First-principles data

- tetragonal InAlAu4Sc6 [No. 139]: HISS calculated E_gap 0.00 eV
- Ba2Sn3O8 [C2/m], +0.75% biaxial strain in the (001) plane: hybrid DFT (HSE06) calculated E_gap 3.89 eV
- orthorhombic ordered Ta0.75Nb0.25 [No. 63]: DFT (r2SCAN) calculated E_gap 0.00 eV
- PtNiCuAl3 [P3m1], -2.4% uniaxial strain along [1-100]: r2SCAN+rVV10 calculated E_gap 0.00 eV
- orthorhombic indium gallium zinc oxide [No. 74]: DFT (LDA) calculated E_gap 1.65 eV [expt.: InGaZnO4 (R-3m): band gap 3.5 eV (single crystal)]
- hexagonal ZnCuHf [No. 187]: HSE03 calculated E_gap 0.00 eV
- Nb3Mo5 [P4mm]: hybrid DFT (HSE06) calculated E_gap 0.00 eV
- tetragonal cobalt disilicide [No. 140]: BLYP+SOC calculated E_gap 0.00 eV
- orthorhombic AgCu3KCs3 [No. 25]: DFT (r2SCAN) calculated E_gap 0.00 eV
- tetragonal AlCuRh2 [No. 139], at the lattice parameters of Pt2CuAl: OFR2 calculated E_gap 0.00 eV
- hexagonal Cd2Ba [No. 191]: hybrid DFT (HSE06) (remark: doubtful: it relaxed to a cell whose proportions differ from the given one's by over 8%) calculated E_gap 0.00 eV
- alpha-nitrogen(IV) oxide: RS-DDH calculated E_gap 6.57 eV
- orthorhombic AlZn2Pd3 [No. 65], at the lattice parameters of Cu3Zn2Al: SOGGA calculated E_gap 0.00 eV
- rhombohedral cesium bisulfide [No. 160]: PBEsol+D3(BJ)+SOC calculated E_gap 2.95 eV
- rhombohedral Ga2NAs [No. 160]: DFT (r2SCAN) calculated E_gap 0.00 eV
- monoclinic SnGaInZnN4 [No. 6]: vdW-DF2 calculated E_gap 0.00 eV